DFT results

compound, space group, case, theory, remark, result, measured
Na2Be2AsP, Pmmn, -, DFT (r2SCAN), -, heat of formation -0.56 eV per atom, -
monoclinic CuBr₂Cl₅, P2/c, -, r2SCAN+rVV10, -, ρ_calc 3.24 g/cm^3; energy above the lowest-energy combination of other phases 78 meV/atom; cohesive energy per atom 2.02 eV per atom, -
Mg3Pd3GeSb2, P3m1, -, DFT (r2SCAN), -, ρ_calc 6.53 g/cm^3; energy above the lowest-energy combination of other phases 39 meV/atom; cohesive energy per atom 3.51 eV per atom; DOS at the Fermi level 0.39 per eV per atom, -
hexagonal LaPt₃Al₂, P6/mmm, -, DFT (r2SCAN), -, mean atomic volume 18.1 Å³ per atom, -
trigonal Lu₃YSn₂C₂, P3m1, -, "PBEsol, Reuss's bound at 300 K", -, Reuss-averaged bulk modulus at room temperature (PBEsol) 85.7 GPa, -
tetragonal ThZnAsN, P4/nmm, -, hybrid DFT (HSE06), -, total magnetic moment per atom 0.00 μ_B/atom, -
NaTl2ScF6, Fm-3m, -, DFT (r2SCAN), -, heat of formation -3.12 eV per atom, -
tetragonal CuBe₂InTe₄, I4̄, -, DFT (r2SCAN), -, total magnetic moment per atom 0.00 μ_B/atom, -
SbNTeO7, P1, -, r2SCAN+D4, -, mean atomic volume 14.0 Å³ per atom, -
tetragonal HoNiP₂, I4̄m2, -, DFT (r2SCAN), 4f moments left out, total magnetic moment per atom 0.00 μ_B/atom, -
trigonal TlTa₂Se₄, P3̄m1, -, DFT (r2SCAN), -, total magnetic moment per atom 0.00 μ_B/atom, -
Pb2(BO3)F, P1, -, DFT (r2SCAN), -, ε_inf 4.10; lowest optical phonon frequency at Γ 30 cm-1; top of the phonon spectrum at Γ with the LO–TO correction applied 1317 cm-1, -
K2PdF6, P-3m1, -, hybrid DFT (HSE06), -, computed direct band gap 4.39 eV, -
trigonal InTiO₃, P3̄1m, -, hybrid DFT (HSE06), -, mean atomic volume 15.5 Å³ per atom, -
tetragonal Mn₂FeNi, P4mm, -, DFT (r2SCAN), -, heat of formation -0.09 eV per atom, -
orthorhombic RbCuO₂, Cmcm, -, r2SCAN+rVV10, -, computed energy band gap 1.32 eV, -
monoclinic Hg₂InSe₃I, C2/m, -, "r2SCAN+rVV10, averaged at 300 K", -, direction-averaged hole mass 1.09 m0, -
tetragonal ThAgAsO, P4/nmm, temperature: 300, "Boltzmann equation in PET-MAD, on a structure that the potential relaxed and DFT didn't", -, "average κ_L at room temperature (MLIP, BTE) 3.08 W/(m·K); MLIP-BTE lattice thermal conductivity κ_L in the best-conducting direction at room temperature 3.94 W/(m·K); MLIP-BTE phonon thermal conductivity at room temperature, minimised over all directions 1.34 W/(m·K); κ_L anisotropy (max/min) at room temperature from the phonon BTE with an ML potential 2.93; isotopically pure mean κ_L at room temperature (MLIP, BTE) 3.08 W/(m·K); phonon ⟨Γ/ω⟩ at room temperature (MLIP, BTE) 2.8 %", -
tetragonal KMg₄As₃, P4/mmm, -, r2SCAN+rVV10, -, energy above the lowest-energy combination of other phases 29 meV/atom, -
PtSnS, P213, -, r2SCAN+rVV10, -, ρ_calc 9.93 g/cm^3; energy above the lowest-energy combination of other phases -115 meV/atom; cohesive energy per atom 4.90 eV per atom, PtSnS (orthorhombic): density 10.06 g/cm³ (X-ray density)
rhombohedral Na₂CN, R3m, -, "r2SCAN+rVV10, from the optical spectrum", -, Drude plasma frequency 2.76 eV, -
hexagonal BaPtBi, P6₃/mmc, -, DFT (r2SCAN), the magnetic order is undecided, largest atom-resolved magnetic moment 0.09 μ_B; μ_0M 0.03 T; absolute spin polarisation at the Fermi level 46 %; ferromagnetic stabilization energy relative to the lowest competing magnetic order 3 meV per magnetic atom, -
hexagonal SrZnOS, P6₃mc, -, r2SCAN with independent particles and r2SCAN's gap, -, ion-clamped dielectric constant within the independent-particle approximation (IPA) 4.57; V-number 15.3; difference in optical absorption threshold between polarizations 0.04 eV, -
SrHF, P4/nmm, -, optB86b-vdW, -, computed energy band gap 2.87 eV, -